Calculated properties

When Mg incorporated on the Hf sublattice neighboring Si incorporated on the Hf sublattice in m-HfO2 (charge -1, spin 1/2, about C1 symmetry, nucleus: Mg with 6 O at 2.06 to 2.30 Å, part of the defect, 3.1 Å from the atom with the most spin) is calculated with HSE06 (remark: this charge is never the stable one; the isotropic part lacks core polarization), the isotropic ²⁵Mg hyperfine coupling a is 0.08 MHz and the axial ²⁵Mg hyperfine coupling b (A∥ = a + 2b) is -0.12 MHz.